a mean-field microkinetic model on optB88-vdW//rev-vdW-DF2 (worse than guessing on published processes) predicts that thermal ALD of Ni2Si on Ni-terminated δ-Ni2Si(100) (axes b < a < c) from Ni(Me-amd)2, then SiH3Cl (doses: 10 Pa for 2 s then 100 Pa for 10 s, with 5 s purges, Me-amd: N,N'-dimethylacetamidinate) (remark: this model missed its lab check; growth from the precursor alone may be false; the precursor already loosens a ligand as it lands; the model has no sink for the precursor's carbon, so any that stays limits growth; saturation is unsure, as dense layers rebuild the surface; unlimited, CVD-like growth from an endless supply of gas, off the film's composition, with solid C favoured) has a net Ni growth per cycle at 400 °C of 130000 atoms/nm² and a net Si growth per cycle at 400 °C of 270000 atoms/nm².

a mean-field microkinetic model on optB88-vdW//rev-vdW-DF2 (worse than guessing on published processes) gives thermally driven ALD of NiSi₂ on (111)-oriented, Si-terminated NiSi₂ with the pulse sequence [Ni(acac)2] → SiH₂I₂ (doses: 10 Pa for 2 s then 100 Pa for 10 s, with 5 s purges, acac: acetylacetonate) (remark: this model missed its lab check; the model has no sink for the precursor's carbon, so any that stays limits growth; saturation is unsure, as dense layers rebuild the surface; no growth of NiSi2, with solid SiO2 favoured; that may be false, as this functional puts deposition too far uphill; not yet steady) a net Ni growth per cycle at 100 °C of 0.015 atoms/nm² and a net Si growth per cycle at 100 °C of 0.00 atoms/nm².

a mean-field microkinetic model on RPBE//rev-vdW-DF2 (worse than guessing on published processes) predicts that thermal ALD of NiSi on Ni/Si-terminated NiSi(111) from Ni(CH2CHCH2)Cp, then SiH4, then H2 (doses: 10 Pa for 2 s then 100 Pa for 10 s then 100 Pa for 10 s, with 5 s purges) (remark: this model missed its lab check; the model has no sink for the precursor's carbon, so any that stays limits growth; no growth of NiSi, with solid C favoured; that may be false, as this functional puts deposition too far uphill; not yet steady) has a net Ni growth per cycle at 200 °C of 0.022 atoms/nm², a net Si growth per cycle at 200 °C of 0.026 atoms/nm², a net Ni growth per cycle at 300 °C of 0.13 atoms/nm² and a net Si growth per cycle at 300 °C of 0.13 atoms/nm².